## gas-phase reaction RuCl3 + NH3 → RuCl2(NH2) + HCl
ωB97M-V//PBE0-D3(BJ) results
remark: not checked against measurements; a ground state's spin is unsure
enthalpy of reaction at 298 K: 25.6 kJ/mol
reaction Gibbs energy, Δ_rG, at T = 298 K and p = 1 bar: 31 kJ/mol
reaction Gibbs energy, Δ_rG, at T = 500 K and p = 1 bar: 33 kJ/mol
reaction Gibbs energy, Δ_rG, at T = 700 K and p = 1 bar: 35 kJ/mol

## a-SiO2 with a surface OH coverage of 4.1 per nm², tetrakis(dimethylamido)hafnium adsorbed on a full inhibitor layer of dichlorodimethylsilane (bound by SiMe2Cl2 + H* → SiC2H6Cl* + HCl; 2.8 per nm²), less one molecule per cell,, in-plane cell area 1.45 nm²
HSE06-D3(BJ)//r2SCAN+rVV10 results
remark: not checked against measurements; one patch of a glass that a learned potential made; the slab has a lower form
molecular E_ads, negative for exothermic adsorption: -0.91 eV

## the aqueous cleavage of the Si-N bond of Si(OH)3-NHBH2 (a cluster model of SiBN) by F⁻, 3 further explicit waters, etchant at 1 mol/L, associative path
r2SCAN-D4/SMD//B3LYP-D4 results
remark: this method missed its lab check
Gibbs free energy of the reactant complex relative to the separated reactants at 25 °C: 0.3 kJ/mol
ΔG‡(TS1) vs. separated reactants (Si–F formation, 25 °C): 33.5 kJ/mol
ΔG_IM relative to the sum of the isolated reactants (adduct intermediate, T = 25 °C): 26.8 kJ/mol
free-energy change from the separated reactants to the second transition state (Si–N bond scission accompanied by hydrogen transfer) at 25 °C: 84.0 kJ/mol
ΔG_PC relative to isolated reactants (T = 25 °C): -26.4 kJ/mol

## bare NiAl(110), intact adsorbed TiCl4, coverage 1.08 per nm²
r2SCAN on r2SCAN+rVV10 geometries results
work function after adsorption: 4.90 eV

## an O vacancy with added 2 H near the interface of amorphous Al2O3 on amorphous InGa3Zn2O8, 0.4 Å into the amorphous Al2O3 from interface 2
HSE results
remark: one site in one model; the passivant doesn't stay bonded at the defect; includes a wider rearrangement of the stack; an unsure charge correction; this method missed its lab check
ε(+4/+2) − E_VBM, a-InGa3Zn2O8: 2.81 eV

## bare α-Al2O3(0001), reaction Al* + BF3(g) → [1 B in Al's place]* + AlF3(g) at a top Al atom (originally bonded to 3 O), 1.37 nm² cell
ωB97M-V//r2SCAN+rVV10 results
remark: not checked against measurements
reaction energy of the conversion: -0.44 eV

## gas-phase reaction AlF3(py) → AlF3 + pyridine, py: pyridine
ωB97M(2)//PBE0-D3(BJ) results
remark: this method missed its lab check
BDE_298: 178.7 kJ/mol

## a-In2O3, O atom (neighbours In at 2.12 Å (which has 5 O), In at 2.15 Å (6 O), In at 2.19 Å (5 O), In at 2.20 Å (5 O)), quenched sample no. 4, free of defects
HSE06 ΔSCF on r2SCAN geometries results
remark: not checked against measurements; a learned potential made the glass
ΔBE(O 1s) relative to the O mean in the defect-free film: 0.53 eV

## supported Ag_4 cluster on bare c-TaN(100) with a distorted substrate, most stable cluster geometry obtained, surface reaction not included
r2SCAN+rVV10 results
remark: this method missed its lab check; the slab's magnetism may be an artefact; a soft, vacancy-free slab, unlike the real crystal
island binding energy per atom with respect to well-separated adatoms (> 0 if bound): 0.40 eV
E_detach (one atom to an isolated adatom): 0.76 eV
energy per atom relative to the bulk metal: 0.76 eV
per-atom atomization energy of the supported cluster, to free atoms and the bare surface: 2.41 eV
splitting energy into 2-atom + 2-atom adsorbed clusters: 0.88 eV

## gas-phase electron–PF2Cl collision process yielding the PFCl⁺ fragment ion, a neutral F atom and 2 free electrons
PBE0-D3(BJ)//ωB97X-D3(BJ) results
remark: not checked against measurements
0 K thermochemical threshold energy: 13.95 eV

## non-crystalline In–Ga–Zn oxide with [In]:[Ga]:[Zn] = 2:2:1, O atom (bonded to 1 In, 1 Ga and 2 Zn; 3.38 Å from the defect) at interstitial H (charge +1; as a hydroxyl; nearest metals Ga at 2.4 Å, Zn at 2.5 Å, Ga at 2.5 Å, Ga at 2.8 Å and In at 2.9 Å)
LAK on r2SCAN geometries results
remark: such values missed their lab check; a learned potential made the glass; includes a lasting rearrangement of the glass
C_Q(¹⁷O): 3.33 MHz

## the reaction CHCC* → CH* + C2* on Al-terminated Al3Ta(110)
harmonic transition-state theory on RPBE//rev-vdW-DF2 results
log10 k_fwd (s⁻¹) at 200 °C: -8.1
log10 k_fwd (s⁻¹) at 300 °C: -4.4
log10 k_fwd (s⁻¹) at 400 °C: -1.7
lg(k_rev/s⁻¹) at 300 °C, site-normalised, unit coverages: 7.4